First-principles data

According to transition-state theory on r2SCAN+rVV10 with PBEsol's prefactor, a single manganese adatom at the B-type step edge, with its triangular microfacet, on palladium (111) (remark: this method missed its lab check on barriers; the slab's magnetism may be an artefact; the prefactor is assumed, and may be tenfold off) has a step-down rate per path via exchange with a step-edge atom at 25 °C of 3e+08 s⁻¹, a step-down rate per path via exchange with a step-edge atom at 100 °C of 1.8e+09 s⁻¹, a step-down rate per path via exchange with a step-edge atom at 250 °C of 1.4e+10 s⁻¹ and a step-down rate per path via exchange with a step-edge atom at 400 °C of 4.4e+10 s⁻¹. At the transition-state theory on RPBE with PBEsol's prefactor level, a single Rh adatom at an A-type step on Rh(111) with 50% Sn in the edge row, at every other site (remark: the same calculation in r2SCAN+rVV10 missed its lab check on barriers; the added element's arrangement is assumed; the prefactor is assumed, and may be tenfold off) shows a step-down rate per path via exchange with a step-edge atom at 25 °C of 4e+09 s⁻¹, a step-down rate per path via exchange with a step-edge atom at 100 °C of 1.6e+10 s⁻¹, a step-down rate per path via exchange with a step-edge atom at 250 °C of 7.9e+10 s⁻¹ and a step-down rate per path via exchange with a step-edge atom at 400 °C of 1.9e+11 s⁻¹. According to transition-state theory on PBEsol with r2SCAN+rVV10's prefactor, a single Sn adatom at an A step (with a square microfacet) of Cu(111) (remark: the same calculation in r2SCAN+rVV10 missed its lab check on barriers; the prefactor is assumed, and may be tenfold off) has a step-down rate per path via exchange with a step-edge atom at 25 °C of 1.5e+08 s⁻¹, a step-down rate per path via exchange with a step-edge atom at 100 °C of 9.4e+08 s⁻¹, a step-down rate per path via exchange with a step-edge atom at 250 °C of 7.3e+09 s⁻¹ and a step-down rate per path via exchange with a step-edge atom at 400 °C of 2.3e+10 s⁻¹. According to transition-state theory on RPBE with PBEsol's prefactor, a single Au adatom at a B step (with a triangular microfacet) of Hf(0001) (remark: the same calculation in r2SCAN+rVV10 missed its lab check on barriers; the prefactor is assumed, and may be tenfold off) has a step-down rate per path via exchange with a step-edge atom at 25 °C of 0.091 s⁻¹, a step-down rate per path via exchange with a step-edge atom at 100 °C of 41 s⁻¹, a step-down rate per path via exchange with a step-edge atom at 250 °C of 42000 s⁻¹ and a step-down rate per path via exchange with a step-edge atom at 400 °C of 2e+06 s⁻¹. At the transition-state theory on r2SCAN+rVV10 level, a single Bi adatom at an A step (with a square microfacet) of Ag(111) (remark: this method missed its lab check on barriers; the prefactor is assumed, and may be tenfold off; only a scale, as the barrier is under 3 kT) shows a step-down rate per path via exchange with a step-edge atom at 100 °C of 6.7e+10 s⁻¹, a step-down rate per path via exchange with a step-edge atom at 250 °C of 1.6e+11 s⁻¹ and a step-down rate per path via exchange with a step-edge atom at 400 °C of 2.5e+11 s⁻¹.